Computed values

compound  system  functional  remark  zero-point energy correction [eV]
gaseous BMe2(CH2Ph)⁻  doublet, rearranged, anion of: (benzyl)dimethylborane  ωB97X-D3(BJ)  the ion is at best metastable  5.255